First-principles data

* pristine AlN(10-10), reaction SiH2Cl2(g) → SiH2Cl* + Cl* (dissociative adsorption; SiH2Cl goes to the N atom and Cl to the Al atom) at two bonded surface atoms (bare Al and bare N), 1.23 nm² cell: r2SCAN+rVV10 (remark: the path is probably at a poor site; charges from the smooth valence density) total Bader charge of the atoms that came from the gas (with the products adsorbed) -0.13 e